Simulation summary

HSE06 (partly with r2SCAN force constants) + T-matrix and Boltzmann transport run on 3C-SiC [F-43m], interstitial P, charge +1, no free-carrier scattering, 1e20 defects/cm³ (remark: the same calculation in r2SCAN missed its lab check on dopants that give free carriers; the defect's scattering is probably a little low; from a small supercell, whose images affect the defect strongly) finished: mean phonon-defect scattering rate from the force-constant change alone (2 THz) = 0.70 ns⁻¹, mean phonon-defect scattering rate from the force-constant change alone (3 THz) = 4.6 ns⁻¹, mean phonon-defect scattering rate from the force-constant change alone (4 THz) = 24 ns⁻¹, mean phonon-defect scattering rate from the force-constant change alone (6 THz) = 200 ns⁻¹, mean phonon-defect scattering rate from the force-constant change alone (8 THz) = 200 ns⁻¹, mean phonon-defect scattering rate from the force-constant change alone (12 THz) = 140 ns⁻¹
rev-vdW-DF2 run on α-cristobalite SiO2(101) with 4.9 single silanols per nm², band of the symmetric Si-C stretch of CH3 bonded to Si (one mode per cell) at the reacting site after the step Hf-O-H* + SiMe3(NMe2) → Hf-O-SiMe3* + HNMe2 (earlier: HfCl4 binds at O-H and loses Cl as HCl, then H2O replaces the grafted group's Cl with OH, releasing HCl (three times)), 1.6 nm² cell (remark: not checked against measurements; another conformer than in r2SCAN+rVV10; the product may have lower forms) finished: infrared intensity (per cell, field normal to the surface) = 1.0 km/mol